DFT results

Crystal  Space group  System  lab value  Functional  Result
skutterudite Os₄YbSb₁₂  -  -  -  DFT-r2SCAN  magnetization M 0.00 μB per atom
CaLaH4F  R3m  -  -  DFT-r2SCAN  average volume per atom 12.2 Å3/atom
monoclinic Cr₂NiSe₂S₂  C2/m  -  -  r²SCAN, averaged at 300 K  mean hole effective mass m_h* 0.72 m_0
cubic InRhLi₂  F4̄3m  -  -  r²SCAN, from the optical spectrum  ω_p,intra 6.22 eV
monoclinic Nb₂O₅  C2  -  Nb2O5 (orthorhombic, Pbam): band gap = 3.5 eV; Nb2O5 (phase not stated): density = 4.5 g/cm³  DFT-HSE06  calculated min. direct gap 3.90 eV; theoretical density 4.62 g/cm3
cubic Zn₂MgLa  Fm3̄m  -  -  DFT-r2SCAN  magnetization M 0.00 μB per atom
LiC2O2  C2/m  -  -  DFT-r2SCAN  theoretical density 1.91 g/cm3; energy above the lowest-energy combination of other phases 294 meV atom⁻¹; cohesive energy 5.62 eV per atom
monoclinic RbYTe₂O₆  P2₁/c  -  -  DFT-r2SCAN  formation energy -2.01 eV per atom
cubic RhSrH₃  Pm3̄m  -  -  DFT-PBEsol  calculated electronic band gap 0.00 eV
orthorhombic SnCs₂O₃  Cmcm  -  -  DFT-r2SCAN  average volume per atom 21.4 Å3/atom
hexagonal Rh₆LiSiP₃  P6̄m2  -  -  anisotropic Eliashberg theory in r²SCAN  anisotropic Eliashberg T_c (r2SCAN) 1.0 K
rock-salt CsH  Fm3̄m  -  -  PBEsol's harmonic phonons  ΔE_g(ZPR) at fixed lattice constants -307 meV; vibrational correction to E_g at 300 K and fixed lattice constants -284 meV
K2SeS2  Cmc21  wavelength: 1550  -  at 1550 nm, r²SCAN carried to HSE06's gap by Miller's rule  maximum phase-matched effective nonlinear coefficient at 1550 nm 66.69 pm/V; squared phase-matched non-linear coefficient over refractive index cubed at 1550 nm 425.8 pm²/V²; powder SHG coefficient at 1550 nm 81.59 pm/V; max. d_SHG (all polarizations parallel, λ = 1550 nm) 133.67 pm/V
monoclinic PtSiS  P2₁/c  -  -  DFT-r2SCAN  calculated min. direct gap 1.46 eV
rhombohedral Mg₂P₂Se₆  R3̄  -  -  the Bethe-Salpeter equation (on r²SCAN's bands)  BSE binding energy of the lowest singlet exciton 0.370 eV; offset above S_1 of the lowest singlet exciton that is not optically dark 265 meV; ΔE_ST 180.6 meV
tetragonal AuMn₂NaP₂  I4mm  -  -  r²SCAN+rVV10  formation energy -0.54 eV per atom
Rb3Lu2(AsO4)3  C2/c  -  -  DFT-r2SCAN  formation energy -2.28 eV per atom
MgCu4P2  P42/mnm  -  -  a learned potential, Reuss's bound at 300 K, on a structure that the potential relaxed and DFT didn't  MLIP-predicted bulk modulus (Reuss average) at 300 K 97.5 GPa
CaHSeI  Pmn21  -  -  G0W0 with spin-orbit coupling  calculated electronic band gap 5.82 eV
empressite (AgTe)  -  gap: HSE06, wavelength: 589, thickness: 30  -  r²SCAN with spin-orbit coupling, by independent particles and with the shift to HSE06's gap, at long wavelengths  long-wavelength refractive index (IPA + SOC) 4.31; independent-particle birefringence in the long-wavelength limit including SOC 1.340
orthorhombic TiSiO₄  Cmmm  temperature: 300, grain: 20  -  Boltzmann equation in r²SCAN  average lattice thermal conductivity at 300 K from the Boltzmann transport equation with r2SCAN 25.12 W/(m K); worst-direction phonon thermal conductivity k_ph at 300 K (Boltzmann transport, r2SCAN) 19.02 W/(m K); ratio of largest to smallest principal lattice thermal conductivity at 300 K from the phonon Boltzmann equation at the r²SCAN level 1.91; average phonon broadening relative to mode frequency at 300 K from the BTE with the r2SCAN functional 1.9 %; relative coherence contribution to the lattice thermal conductivity at 300 K (BTE, r2SCAN) 2 %; r2SCAN κ_ph at 300 K for a crystallite size of 20 nm 10.4 W/(m K)
tetragonal ThNCl  P4/nmm  -  -  the Bethe-Salpeter equation (on r²SCAN's bands)  BSE binding energy of the lowest singlet exciton 0.299 eV; ΔE_ST 21.0 meV
monoclinic TaAlCa₂O₆  P2₁/c  -  -  DFT-r2SCAN  isotropic average of the lattice thermal conductivity tensor at 300 K without isotopic disorder (phonon Boltzmann equation, r2SCAN meta-GGA) 6.48 W/(m K); four-phonon contribution to the total scattering rate of heat-carrying phonons at 300 K (BTE, r2SCAN) 6 %
tetragonal Pb₂Cd₂Ba  I4/mmm  -  -  DFT-r2SCAN  fraction of incident solar radiation absorbed by a flat surface 37 %; Q_LSP (−ε′/ε″) at 532 nm 0.25; reflectivity R(λ = 532 nm) 56 %; visible light transmittance of a film 10 nm thick 27 %; reflectance difference between polarizations at 532 nm 4 points